Simulation summary

According to MACE-MPA-0 (machine-learned potential), Ga2In3P5 in Imm2 has a formation energy of -0.30 eV/atom.

At the PBE0@PBE level, BeZn3S4 in P3m1 (+2% biaxial strain parallel to (11-20)) shows a calculated smallest direct gap of 4.247 eV.